Computed values

tungsten sulfoselenide (P-3m1, trigonal) (temperature: 300) was studied in Boltzmann equation in r2SCAN+rVV10, where its r2SCAN+rVV10 anisotropy ratio (max/min) of the lattice thermal conductivity at 300 K equals 97.7, its mean phonon Γ/ω (r2SCAN+vdW, 300 K) equals 0.2 % and its proportion of κL due to wave-like phonon tunnelling at 300 K (Boltzmann equation, r2SCAN) equals 0.05 %.

Within Boltzmann equation in r2SCAN+rVV10, nickel gallium sulfide (P-3m1, trigonal) (remark: without scattering by spins) is found to have a r2SCAN+rVV10 anisotropy ratio (max/min) of the lattice thermal conductivity at 300 K of 9.2, a lattice thermal conductivity along the least conductive direction at 300 K (BTE, r2SCAN) of 2.83 W/m-K and an average lattice thermal conductivity at 300 K from the Boltzmann transport equation with r2SCAN of 18.21 W/m-K.